Compound & Symmetry & Functional & Remark & Mixing enthalpy with respect to R3m InGa4Sb5 and R3m InAl4Sb5 [meV per atom] \\
\hline
InAlGa3Sb5 & Pm & DFT-r2SCAN & doubtful: it includes the strain energy of another functional's geometry & 0.899 \\